Calculated properties

[r2SCAN] CoGe2 (space group Cmce): formation energy = 0.0 eV atom⁻¹
[PBEsol] Mo2 O8 Ti1 W1 (space group Cm, no. 8): formation energy = -2.2 eV atom⁻¹
[PBEsol] Hf1 N1 O2 Y1 (space group I2_12_12_1, no. 24), pressurized to 5 GPa: electron effective mass m* = 0.53 m₀
[r2SCAN] Al4 Ir1 Ni2 Pt1 (space group I4mm, no. 107), -1.5% strain applied along the [110] axis: mean atomic volume = 13 Å3/atom